Calculated properties

When the (0 0 1) surface plane of FeB-type hafnium monosilicide (10.4 Å film) is calculated with DFT-PBEsol, the work function is 4.10 eV.
We ran optB88-vdW on InAlO3 (space group R3c) (remark: doubtful: it includes the strain energy of another functional's geometry) and found that its formation energy is -2.48 eV atom⁻¹.